Computed values

Task: estimate the DFT (LDA) result for Ga4AlP2As3 (R3m).
Answer: average electron effective mass 0.06 m₀

Task: estimate the DFT-PBEsol result for Mg2SrK2S4 (C2/m).
Answer: direction-averaged hole mass mh (harmonic mean) 1.019 m₀, G_VRH 12.29 GPa, Young's modulus (Voigt–Reuss–Hill average) 31.63 GPa, Hill-averaged Poisson ratio 0.287 and longitudinal sound velocity vl (polycrystalline) 4.138 km s⁻¹

Q: What does DFT-PBEsol give for AgLiZrHf (P4mm)?
A: The wavenumber of the lowest-lying optical phonon at the Brillouin zone centre (negative if imaginary) is 82.06 1/cm.

Task: estimate the WC result for Mo2TiN (P4/nmm) (remark: doubtful: it includes the strain energy of another functional's geometry).
Answer: formation energy from the elements -0.99 eV/atom

Q: What does r2SCANh give for ZnSr2O3 (Imm2) (on the lattice of Sr2CdO3)?
A: The theoretical band gap is 3.00 eV.

Task: estimate the r2SCAN+SOC result for Ni2LaGe2 (I4/mmm).
Answer: density of states N(E) averaged over approximately EF ± 0.2 eV 0.775 states/eV per atom

Q: What does BEEF-vdW give for Zr2MoPd (P4/mmm)?
A: The θD^el is 300.9 K.

Q: What does DFT-PBEsol give for CoTe (P63/mmc) (remark: doubtful)?
A: The formation energy from the elements is -0.13 eV/atom.
When CoTe (P63/mmc) is measured, the formation enthalpy is -38 kJ/mol, or -0.197 eV/atom (298 K).

Q: What does WC give for Rh2Zn (Fd-3m)?
A: The density of states N(E) averaged over approximately EF ± 0.2 eV is 1.136 states/eV per atom.

Task: estimate the PET-MAD-S 1.6 (machine-learned potential) result for PtPd2Au (P4/mmm).
Answer: G_VRH 43.53 GPa, Young's modulus (Voigt–Reuss–Hill average) 120.9 GPa, second-order elastic constant C11 218.5 GPa, second-order elastic constant C12 160.6 GPa, second-order elastic constant C13 162.2 GPa and second-order elastic constant C33 222.7 GPa

Q: What does Stillinger-Weber (force field) give for Cd3Hg2Se3Te2 (Cm)?
A: The θD^el is 191.6 K.

Task: estimate the MS-B86bl result for AlV5 (Cmmm).
Answer: formation energy from the elements -0.11 eV/atom

Q: What does DFT-r2SCAN give for CsY2TlSe4 (P-6m2)?
A: The static dielectric constant κ is 14.4.

Task: estimate the r2SCAN+D3(BJ)-ATM result for ThCa2Te4 (Cmmm).
Answer: cell volume per atom 36.4 Å3/atom

Task: estimate the DFT-r2SCAN result for antifluorite Rb2Te.
Answer: theoretical lowest direct bandgap 2.483 eV

Q: What does DFT-HSE06 give for ZnAg2Ca3 (P2/m)?
A: The theoretical band gap is 0.00 eV.